First-principles data

matlockite-type samarium oxychloride, neutral O monovacancy (V(O)), 24-atom host supercell by DFT-PBEsol (remark: doubtful) => density of states within about 0.4 eV of the Fermi level 2.060 states/eV per atom, spin polarisation near the Fermi level 100 %